Simulation summary

CsLaTe2 [R3m]
functional: DFT (r2SCAN)
harmonic average of the effective mass of holes over crystal directions: 0.650 mₑ

CaMgIn2I6 [Pm]
functional: DFT (LDA)
harmonic average of the effective mass of holes over crystal directions: 0.538 mₑ

Rb2CaCd2O4 [C2/m]
functional: DFT (PBEsol)
remark: doubtful
harmonic average of the effective mass of holes over crystal directions: 1.797 mₑ

Cd3HgZn3Te7 [R3m]
functional: DFT (r2SCAN)
harmonic average of the effective mass of holes over crystal directions: 0.219 mₑ

MgZnPtO4 [Imma]
functional: AM05
harmonic average of the effective mass of holes over crystal directions: 1.684 mₑ

ordered Hg0.25Cd0.75S0.25Te0.75 [R3m]
functional: DFT (r2SCAN)
remark: doubtful: the gap is so narrow that the bands may be inverted
harmonic average of the effective mass of holes over crystal directions: 0.094 mₑ

NaLiCa2AsP [Pm], 2 + 2 superlattice
functional: DFT (r2SCAN)
remark: doubtful
harmonic average of the effective mass of holes over crystal directions: 2.408 mₑ

YIn5Bi2O14 [C2/m]
functional: DFT (PBEsol)
harmonic average of the effective mass of holes over crystal directions: 1.257 mₑ
G_Hill: 60.31 GPa
modulus of elasticity (Hill average): 160.0 GPa
highest Gamma-point phonon wavenumber of the calculated cell: 704.2 cm-1
ν_VRH: 0.327
polycrystalline longitudinal sound velocity: 5.547 km s⁻¹